formula	case	functional	remark	result
Sb_2O≡Ga• centre near the interface of Al2O3 on Ga-terminated GaSb(001)	0.2 Å into the GaSb from interface 1, the upper cation-terminated (001) face of GaSb against Al2O3, total charge 0, reaction: Ga• + H2O → Ga-OH + H	LC-ωPBE	one path at one site in one model; the released atom ends up bonded, not free; more than one step, with one saddle converged; not checked against measurements	energy of the transition state relative to the neutral dangling bond alone and H2O in the gas 0.53 eV
O₂Si≡Si• centre near the SiO2/Si(111) interface	1.4 Å into the amorphous SiO2 from interface 1, total charge 0, reaction: Si• + H2O → Si-OH + H	RPBE	one path at one site in one model; the bonds that change differ from those named; the released atom ends up bonded, not free; an end point may not be fully relaxed; only one step of a longer route, starting from an intermediate; not checked against measurements	energy of the transition state relative to the neutral dangling bond alone and H2O in the gas 0.12 eV; energy of the final state relative to the neutral dangling bond alone and H2O in the gas -0.48 eV